We ran DFT-PBEsol on orthorhombic ordered Al0.75In0.25N (Pmmm, #47) and found that its average high-frequency dielectric constant is 6.117.
When MgCdPb2O4 (I4mm) is calculated with r²SCAN+rVV10, the enthalpy of formation is -1.42 eV/atom.
When orthorhombic GaAl3SbAs3 (Amm2, #38) is calculated with PET-OMat-S (machine-learned potential), the cell volume per atom is 25.3 A^3/atom.
When rhombohedral Y2ScInN4 (R-3m, #166) is calculated with PET-OMAD-S (machine-learned potential), the lowest ω_opt(Γ) (< 0 if imaginary) is 94.71 1/cm.
When substitutional phosphorus on the oxygen site (site 1 of 3) in a sheet of molybdenum trioxide (8.33% P substitution) is calculated with DFT-PBEsol (remark: doubtful), the conduction band minimum below the vacuum level is 6.95 eV.
We ran DFT-PBEsol on the (11-20) surface of TaNbCN (R-3m) (4.7 Å film) and found that its workfunction is 4.19 eV.
We ran HSE03 on substitutional phosphorus on the silicon site (site 3 of 3) in 6H-silicon carbide (P6_3mc, #186) (1/24 substitution) (remark: doubtful) and found that its total spin magnetic moment of the cell is 0.500 μB and its largest on-site spin moment is 0.016 μB.
When rhombohedral ordered GeTe0.5Se0.5 (R3m, #160) is calculated with PET-OMat-S (machine-learned potential), the G_VRH is 20.34 GPa, the E_VRH is 50.39 GPa, the c11 is 75.37 GPa, the c12 is 22.28 GPa, the c13 is 20.96 GPa and the c33 is 33.40 GPa.
We ran r²SCAN+D4 on a (0001)-oriented alpha-quartz silica surface (P3_221, #154) (9.1 Å slab) and found that its conduction band minimum below the vacuum level is 4.41 eV. As measured, SiO2 (phase not stated) has an electron affinity of 0.9 eV.
When substitutional antimony on the germanium site in a sheet of GeTiO3 (1/6 substitution) is calculated with DFT (LDA), the total spin magnetic moment of the cell is 1 μB and the largest on-site spin moment is 0.149 μB.
When a neutral Se vacancy (site 2 of 2) in epsilon-InSe (P-6m2) (32-atom cell, Se-rich) is calculated with PBE+D3(BJ), the formation energy E_f is 2.34 eV.
We ran r²SCAN+D3(BJ) on an ultrathin sheet of monoclinic ordered WS0.5Se1.5 (C2/m, #12) (2 layers thick) and found that its VBM depth below vacuum is 5.44 eV.
We ran PBE+D3(BJ) on the (11-20) surface of Al3PAs2 (P3m1) (10.0 Å film) (remark: doubtful: it includes the strain energy of another functional's geometry) and found that its specific surface energy is 0.99 J/m2.
When substitutional bromine on the sulfur site in a sheet of molybdenum disulfide (1/24 substitution) is calculated with DFT-PBE (remark: doubtful), the total spin magnetic moment of the cell is 0.929 μB.
We ran DFT-PBE on the (001) surface of tetragonal WSi2 (I4/mmm) (11.7 Å film) (remark: doubtful: it includes the strain energy of another functional's geometry) and found that its specific surface energy is 2.52 J/m2.
When substitutional nitrogen on the oxygen site in rhombohedral scandium oxide (R-3c, #167) (1/24 substitution) is calculated with DFT-PBE, the a-axis lattice constant is 5.375 Å, the c lattice constant is 14.35 Å, the mean distance between the dopant and its 4 nearest neighbours is 2.187 Å and the relative variation of the volume per atom is 0.575 %.